DFT results

At the r²SCAN level, orthorhombic MgRh₂PdBi₂ [No. 65] shows a D_calc of 9.94 g cm⁻³, an energy above the lowest-energy combination of other phases of 177 meV/atom, a crystal binding energy relative to isolated atoms of 3.72 eV atom⁻¹ and a D(EF) of 0.51 per eV per atom.

At the r²SCAN level, monoclinic CsCuPTeSe₂ [No. 14] shows a D_calc of 4.61 g cm⁻³ and a crystal binding energy relative to isolated atoms of 3.12 eV atom⁻¹.

At the r²SCAN+D4 level, monoclinic YCBr [No. 12] shows a D_calc of 4.44 g cm⁻³, an energy above the lowest-energy combination of other phases of 64 meV/atom and a D(EF) of 0.21 per eV per atom.

At the revTPSS level, orthorhombic CrFeAl₄ [No. 65] shows a D_calc of 4.53 g cm⁻³ and a D(EF) of 0.57 per eV per atom.

At the GGA-PBEsol level, orthorhombic Sc₅MoTcC₇ [No. 38] shows a D_calc of 4.94 g cm⁻³ and a D(EF) of 0.27 per eV per atom.

According to r²SCAN, rhombohedral Ba₂Be₂TiO₆ [No. 166] has a D_calc of 5.27 g cm⁻³ and a crystal binding energy relative to isolated atoms of 6.14 eV atom⁻¹.

At the optB86b-vdW level, rhombohedral InSbSeS₂ [No. 166] shows a D_calc of 5.15 g cm⁻³ and an energy above the lowest-energy combination of other phases of 40 meV/atom.

At the r²SCAN level, cubic ZrV₂O₇ [No. 205] shows a D_calc of 2.86 g cm⁻³, an energy above the lowest-energy combination of other phases of -37 meV/atom and a crystal binding energy relative to isolated atoms of 6.38 eV atom⁻¹. When it is measured, the density is 3.0223 g/cm³ (cubic, ceramic, 300 K, XRD Rietveld refinement).

At the r²SCAN level, RbLiMg5Zn2Te8 [C2] shows a D_calc of 3.43 g cm⁻³, an energy above the lowest-energy combination of other phases of 90 meV/atom and a crystal binding energy relative to isolated atoms of 2.79 eV atom⁻¹.

According to r²SCAN, orthorhombic Hf₃Se [No. 63] has a D_calc of 12.76 g cm⁻³, an energy above the lowest-energy combination of other phases of 64 meV/atom, a crystal binding energy relative to isolated atoms of 6.04 eV atom⁻¹ and a D(EF) of 0.55 per eV per atom.

At the GGA-PBEsol level, tetragonal Li₄PbBi₃ [No. 139] shows a D_calc of 7.80 g cm⁻³ and a D(EF) of 0.32 per eV per atom.

According to r²SCAN+rVV10, trigonal Li₃TaMo₂Os₂Ir₄ [No. 164] has a D_calc of 15.48 g cm⁻³, an energy above the lowest-energy combination of other phases of 72 meV/atom, a crystal binding energy relative to isolated atoms of 6.34 eV atom⁻¹ and a D(EF) of 0.152 per eV per atom.

At the r²SCAN+U level, cubic HfV₂O₇ [No. 205] shows a D_calc of 3.73 g cm⁻³ and an energy above the lowest-energy combination of other phases of -39 meV/atom.

At the r²SCAN+rVV10 level, orthorhombic Tl₂TiO₃ [No. 62] shows a D_calc of 7.50 g cm⁻³, an energy above the lowest-energy combination of other phases of -33 meV/atom and a crystal binding energy relative to isolated atoms of 5.12 eV atom⁻¹.

According to r²SCAN+U, K5Ni6O12 [P1] has a D_calc of 3.50 g cm⁻³ and an energy above the lowest-energy combination of other phases of 52 meV/atom.

According to r²SCAN+rVV10, rhombohedral CaCdSe₂ [No. 166] has a D_calc of 5.32 g cm⁻³, an energy above the lowest-energy combination of other phases of 56 meV/atom and a crystal binding energy relative to isolated atoms of 3.71 eV atom⁻¹.